DFT results

When a Zn atom (bonded to 4 O; 3.00 Å from the defect) at interstitial H (charge -1; as H on metal; nearest metals Zn at 1.6 Å, Zn at 1.9 Å, In at 2.2 Å, Zn at 3.0 Å and In at 3.4 Å) in a-In-Zn-O (cation ratio In:Zn = 1:2) is calculated with DFT-r2SCAN (remark: not checked against measurements; a learned potential made the glass; usually not the lowest form at this charge; without the cell's charged background, about 0.2 eV higher per unit of positive charge; with the core hole its sign may differ), the Zn 1s binding energy shift in the initial-state approximation, relative to the Zn mean in the pristine film is 0.37 eV and the Zn 1s BE shift (initial state only, same atom, defective minus pristine) is 0.55 eV. When a Zn atom (bonded to 4 O; 3.44 Å from the defect) at an O vacancy holding one H (charge +1; as H on metal; the missing O was bonded to 4 Zn; nearest metals Zn at 1.7 Å, Zn at 1.9 Å, Zn at 2.1 Å, Zn at 2.4 Å and Zn at 3.4 Å) in a-Ga-Zn-O (cation ratio Ga:Zn = 1:2) is calculated with DFT-r2SCAN (remark: not checked against measurements; a learned potential made the glass; without the cell's charged background, about 0.2 eV higher per unit of positive charge; with the core hole its sign may differ), the Zn 1s binding energy shift in the initial-state approximation, relative to the Zn mean in the pristine film is 0.34 eV and the Zn 1s BE shift (initial state only, same atom, defective minus pristine) is 0.43 eV. When a Zn atom (with a share of the trapped electrons; neighbours O at 1.95 and 1.95 Å; nearest metal In at 2.60 Å; 4.07 Å from the defect) at interstitial H (charge -1; as a hydroxyl; nearest metals Zn at 2.5 Å, Zn at 2.5 Å, Zn at 2.6 Å, Zn at 2.7 Å and In at 2.9 Å) in amorphous In-Zn oxide (In:Zn = 1:5) is calculated with DFT-r2SCAN (remark: not checked against measurements; a learned potential made the glass; it may ionize in a larger cell; metals trap two of the electrons, and in HSE06 such forms are almost never as stable as charge +1; includes a lasting rearrangement of the glass; without the cell's charged background, about 0.2 eV higher per unit of positive charge; with the core hole its sign may differ), the Zn 1s binding energy shift in the initial-state approximation, relative to the Zn mean in the pristine film is 1.17 eV and the Zn 1s BE shift (initial state only, same atom, defective minus pristine) is 0.68 eV. When a Zn atom (with a share of the trapped electrons; neighbours O at 2.00, 2.02 and 2.07 Å; nearest metal In at 2.60 Å; 4.19 Å from the defect) at interstitial H (charge -1; as a hydroxyl; nearest metals Zn at 2.4 Å, In at 2.6 Å, Ga at 2.6 Å, In at 2.7 Å and In at 2.9 Å) in In-Ga-Zn oxide (amorphous, 3:1:1 metal atomic ratio) is calculated with DFT-r2SCAN (remark: not checked against measurements; a learned potential made the glass; metals trap two of the electrons, and in HSE06 such forms are almost never as stable as charge +1; includes a lasting rearrangement of the glass; without the cell's charged background, about 0.2 eV higher per unit of positive charge; with the core hole its sign may differ), the Zn 1s binding energy shift in the initial-state approximation, relative to the Zn mean in the pristine film is 0.74 eV and the Zn 1s BE shift (initial state only, same atom, defective minus pristine) is 0.64 eV.